Computed values

[CCSD(T)//PBE0-D3(BJ)] gas-phase reaction TaCl5(NCMe) → TaCl5 + MeCN, NCMe: acetonitrile (remark: not checked against measurements): enthalpy of bond dissociation at 298 K = 78.7 kJ/mol
[PBE0-D3(BJ)] gas-phase reaction Ag(hfac)(CNMe) → Ag(hfac) + CNMe, CNMe: methyl isocyanide, hfac: hexafluoroacetylacetonato (remark: not checked against measurements): enthalpy of bond dissociation at 298 K = 150.6 kJ/mol, ΔS_rxn at 298 K and 1 bar = 131 J/(mol K)
[ωB97M(2)//PBE0-D3(BJ)] the gas-phase reaction InMe(OH)2 → In(OH)2 + Me (remark: not checked against measurements): enthalpy of bond dissociation at 298 K = 265.2 kJ/mol
[ωB97M-V//PBE0-D3(BJ)] gas-phase reaction Lu(NEt2)3 → Lu(NEt2)2 + NEt2 (remark: not checked against measurements): enthalpy of bond dissociation at 298 K = 362.8 kJ/mol, reaction Gibbs energy, ΔrG, at T = 298 K and p = 1 bar = 302 kJ/mol, reaction Gibbs energy, ΔrG, at T = 500 K and p = 1 bar = 259 kJ/mol, reaction Gibbs energy, ΔrG, at T = 700 K and p = 1 bar = 216 kJ/mol
[PBE0-D3(BJ)] gas-phase reaction MoF4Cl → MoF3Cl + F: enthalpy of bond dissociation at 298 K = 368.8 kJ/mol, ΔS_rxn at 298 K and 1 bar = 148 J/(mol K)
[ωB97M(2)//PBE0-D3(BJ)] gas-phase reaction Cr(C6H6)(CO)3 → Cr(CO)3 + C6H6 (remark: not checked against measurements; far from the other functionals; a ground state's spin is unsure): enthalpy of bond dissociation at 298 K = 442.3 kJ/mol
[ωB97M(2)//PBE0-D3(BJ)] the gas-phase reaction Zr(MeCp)(NMe2)3 → Zr(MeCp)(NMe2)2 + NMe2 (remark: not checked against measurements): enthalpy of bond dissociation at 298 K = 353.1 kJ/mol
[PBE0-D3(BJ)] gas-phase reaction SnCl2(CO) → SnCl2 + CO (remark: not checked against measurements; a ligand is only loosely held): enthalpy of bond dissociation at 298 K = 19.2 kJ/mol, ΔS_rxn at 298 K and 1 bar = 118 J/(mol K)
[r2SCAN-D4//PBE0-D3(BJ)] gas-phase reaction Hf(NMe2)3(NEt2) → Hf(NMe2)3 + NEt2 (remark: not checked against measurements): enthalpy of bond dissociation at 298 K = 361.4 kJ/mol
[ωB97M-V//PBE0-D3(BJ)] gas-phase reaction Hf(nPr)(NMe2)3 → Hf(NMe2)3 + nPr (remark: not checked against measurements): enthalpy of bond dissociation at 298 K = 321.9 kJ/mol, reaction Gibbs energy, ΔrG, at T = 298 K and p = 1 bar = 264 kJ/mol, reaction Gibbs energy, ΔrG, at T = 500 K and p = 1 bar = 223 kJ/mol, reaction Gibbs energy, ΔrG, at T = 700 K and p = 1 bar = 183 kJ/mol
[PBE0-D3(BJ)] gas-phase reaction Ir(EtCp)(chd) → Ir(EtCp) + chd, chd: 1,3-cyclohexadiene (remark: not checked against measurements): enthalpy of bond dissociation at 298 K = 463.8 kJ/mol, ΔS_rxn at 298 K and 1 bar = 228 J/(mol K)
[ωB97M-V//PBE0-D3(BJ)] the gas-phase reaction Sc(vinyl)Cl2 → ScCl2 + vinyl (remark: not checked against measurements): enthalpy of bond dissociation at 298 K = 335.8 kJ/mol, reaction Gibbs energy, ΔrG, at T = 298 K and p = 1 bar = 287 kJ/mol, reaction Gibbs energy, ΔrG, at T = 500 K and p = 1 bar = 253 kJ/mol, reaction Gibbs energy, ΔrG, at T = 700 K and p = 1 bar = 219 kJ/mol